First-principles data

Formula, System, Theory, Remark, Surface stress f along the 5.34 Å cell axis (f > 0 for tension) [N/m], Surface stress τ transverse to the 5.34 Å unit-cell edge (τ > 0 tensile) [N/m], Surface shear stress magnitude along the 5.34 Å cell vector [N/m]
a free-standing (112) film of 6 cation layers cut from anatase (I41/amd) TiO2, bare, r²SCAN+rVV10, not checked against measurements, -1.44, -0.06, 0.00